PBEsol gives the (11-20) surface of TiNiAl2 [P3m1] (5.6 Å film) a work function of 3.80 eV. PBEsol predicts that the (110) HfCoNiIn surface [F4̄3m, no. 216] (6.6 Å film) has a surface energy of 1.79 J/m². vdW-DF3-opt2 predicts that Pd₃Cu₁₃ [Amm2, no. 38] has a density of states within about 0.4 eV of the Fermi level of 0.310 states/eV per atom. HSE06 predicts that a (010)-cut slab of Co₂Pt₂NiAl (about 7 Å thick (on the ordered crystal's own axes)) has a calculated band gap of 0.00 eV. r2SCAN predicts that zirconium disilicide [C2/c, no. 15] has a density of states within about 0.4 eV of the Fermi level of 0.254 states/eV per atom. r2SCAN gives Va_Fr⁰ in Fr₂SiCl₆ [Fm3̄m, no. 225] (36-atom cell) a net spin moment of the cell of 1 μB and a largest spin moment on one atom of 0.040 μB. HSE06+D3(BJ) predicts that CdHg₃O₄ [Pm, no. 6] has a median energy of the optical transitions of 6.120 eV. HSE12s predicts that a 2D form of niobium oxide dibromide [P1̄, no. 2] (1 layer) has an electron affinity of 4.65 eV.